Calculated properties

According to vdW-DF-C09, the (010) surface of MgY3Pd2CuAl2 in Amm2 (6.2 Å film) has a work function Φ of 2.6 eV.
At the r2SCAN+SOC level, the Ti₂TaGe (1 1 0) surface in P4/mmm (11.7 Å thick film) shows a work function Φ of 4.5 eV.
According to r2SCAN meta-GGA, a two-dimensional (2D) nanosheet of Zr₂VTe₆ (remark: doubtful) has a work function Φ of 5.4 eV.
According to r2SCAN+rVV10, the IrCo₂Al (1 1 0) surface in P4/mmm (9.2 Å thick film) has a work function Φ of 4.7 eV.
At the DFT (PBEsol) level, a film, in (11-20) orientation, of IrB (iridium monoboride) (with a thickness of about 14 Å) shows a work function Φ of 5.4 eV.
According to HSE06 hybrid DFT, the W₅RuIr₄ (1 1 0) surface in P4/mmm (7.8 Å thick film) has a work function Φ of 4.8 eV.
According to HSE06 hybrid DFT, the IrRh₈ (0 0 1) surface in I4/mmm (5.7 Å thick film) has a work function Φ of 5.0 eV.
At the vdW-DF level, a film, in (110) orientation, of LaYRuCu (with a thickness of about 7 Å) shows a work function Φ of 2.6 eV.
According to optB86b-vdW, a two-dimensional (2D) nanosheet of Mo₄ReS₈Se₂ in Cm (2 layers thick) has a work function Φ of 4.2 eV.
At the HSE06 hybrid DFT level, the TaCo₂Ni (0001) surface in R-3m (18.5 Å thick film) (remark: doubtful) shows a work function Φ of 4.7 eV.
At the DFT (PBEsol) level, the (001) surface of Ti6Ru5Ir in Immm (6.5 Å film) shows a work function Φ of 4.6 eV.
According to r2SCAN meta-GGA, the ScPd₄Au (1 0 0) surface in Cmmm (4.0 Å thick film) (remark: doubtful) has a work function Φ of 4.6 eV.